DFT results

WC predicts that Mn2RuAuSb2 (P-4m2) (+3% uniaxial strain along [110]) has a magnetization M of 1.2 μB/atom.
DFT (PBEsol) predicts that N2O3VZr4 (R-3m) has a magnetization M of 0.2 μB/atom.
optB86b-vdW+U predicts that C16H24Cl4CuN2 (C2) has a magnetization M of 0.0 μB/atom.
hybrid DFT (HSE06) gives Fe2La2O3S2 (I4/mmm) (spins antiparallel between neighbouring (101) planes) a magnetization M of 0.0 μB/atom.
DFT (PBEsol) gives CuVZn2 (P4/mmm) (remark: not the ground state) a magnetization M of 0.3 μB/atom.
r2SCAN+SOC predicts that AlRh2V (Fm-3m) has a magnetization M of 0.5 μB/atom.
DFT (r2SCAN) predicts that MnFe4Co2Pt (I4/mmm) (on the lattice of MnFe4Co2Ni) has a magnetization M of 2.3 μB/atom.
r2SCAN+rVV10 gives NbSnTi2 (P42/mmc) a magnetization M of 0.4 μB/atom.
BEEF-vdW gives DyNiRu (Imma) (under biaxial strain of -3.6% in the (100) plane) a magnetization M of 1.6 μB/atom.
HISS gives Co4Hf3V (P4/mmm) (+2% biaxial (001) strain at constant perpendicular cell length) a magnetization M of 0.6 μB/atom.
DFT (PBEsol) predicts that MnNi3Pt2 (Pmmm) (at 4 GPa) (remark: doubtful) has a magnetization M of 0.7 μB/atom.
PBEsol+SOC gives CrF6Tl (R-3) a magnetization M of 0.4 μB/atom.
AM05 gives CoMnSi (I4mm) (in the MnCoGe lattice) a magnetization M of 0.9 μB/atom.
DFT (r2SCAN) predicts that NPuTe (P4/nmm) has a magnetization M of 1.1 μB/atom.
PBEsol+SOC predicts that AgCu4Dy (F-43m) has a magnetization M of 0.8 μB/atom. In the lab, it shows a saturation moment per atom of 1.47 μB (AuBe5 type, polycrystal, 4.2 K, extrapolated to infinite field, Faraday magnetization).
r2SCAN-L predicts that O17V9 (P-1) (+1.5% biaxial (001) strain at constant perpendicular cell length) has a magnetization M of 0.4 μB/atom.
SCAN gives Co2GaGe (Fm-3m) (+2.25% [111] uniaxial strain, lateral dimensions fixed) a magnetization M of 0.4 μB/atom.
DFT (LDA) gives V4CuTe8 (F-43m) a magnetization M of 0.4 μB/atom.
DFT (r2SCAN) predicts that Fe3MgO4 (Pm-3m) (parallel spins) has a magnetization M of 1.5 μB/atom.
optPBE-vdW predicts that B4Fe3Mo (Pm) has a magnetization M of 0.6 μB/atom.
TM gives BrCoO6Rb (P312) a magnetization M of 0.1 μB/atom.
hybrid DFT (HSE06) predicts that ordered AmOBr0.5Cl0.5 (P4mm) (under biaxial strain of +2% in the (100) plane) has a magnetization M of 2.0 μB/atom.
DFT (PBEsol) predicts that epsilon-tricobalt nitride (under biaxial strain of -0.5% in the (11-20) plane) (remark: doubtful) has a magnetization M of 0.6 μB/atom.
DFT (PBEsol) predicts that Ag9Cr2Ti (P4/mmm) (in the TiCr2Pt9 lattice) has a magnetization M of 0.9 μB/atom.
DFT (r2SCAN) predicts that Fe2Se4Sr (I4/m) (under biaxial strain of +0.8% in the (001) plane) has a magnetization M of 0.9 μB/atom.
HISS predicts that B2Co3Zn2 (Cmmm) (remark: doubtful: the cell isn't fully relaxed) has a magnetization M of 0.5 μB/atom.
BLYP gives Ba3Fe2PbO9 (P-3m1) (remark: not the ground state) a magnetization M of 0.5 μB/atom.
mTASK predicts that MnOsSi2 (P21) (at 3 GPa) has a magnetization M of 0.8 μB/atom.
DFT (PBEsol) predicts that F6GeMn2 (P-31m) has a magnetization M of 1.1 μB/atom.
GAM predicts that Co4Fe4MnNi (P4mm) (-1.5% uniaxial strain parallel to [110]) has a magnetization M of 2.1 μB/atom.
hybrid DFT (HSE06) predicts that Co10FeNi (Pmm2) (at 5 GPa) (remark: doubtful: the cell isn't fully relaxed) has a magnetization M of 1.9 μB/atom.
HISS gives B4Co2Mn (Immm) (collinear uudd ordering) a magnetization M of 0.0 μB/atom.